{"formula": "potassium lithium sulfide KLiS2", "sg": "P63/mmc", "xc": "MACE-MPA-0+D3(BJ) (machine-learned potential)", "energy of formation [eV/atom]": -0.88}
{"formula": "Ti4HfCN4", "sg": "R3m", "xc": "AM05", "remark": "doubtful: it includes the strain energy of another functional's geometry", "energy of formation [eV/atom]": -1.83}
{"formula": "lanthanum aluminum scandium oxide LaAlSc2O6", "sg": "P-3m1", "xc": "MACE-MPA-0 (machine-learned potential)", "energy of formation [eV/atom]": -3.22}
{"formula": "copper zinc oxide CuZn4O5", "sg": "I-4m2", "xc": "LAK", "remark": "doubtful: it includes the strain energy of another functional's geometry", "energy of formation [eV/atom]": -1.56}
{"formula": "indium scandium aluminum antimonide InSc4AlSb6", "sg": "Cm", "xc": "DFT-PBE", "energy of formation [eV/atom]": -0.32}
{"formula": "Al2AsSb", "sg": "P3m1", "xc": "DFT-r2SCAN", "remark": "doubtful: it includes the strain energy of another functional's geometry", "energy of formation [eV/atom]": -0.39}
{"formula": "Mg2SnGeO6", "sg": "R3", "xc": "MACE-MPA-0 (machine-learned potential)", "energy of formation [eV/atom]": -2.21}
{"formula": "Ni4GeSi3", "sg": "Pm", "xc": "r2SCAN+rVV10", "remark": "doubtful: it includes the strain energy of another functional's geometry", "energy of formation [eV/atom]": -0.43}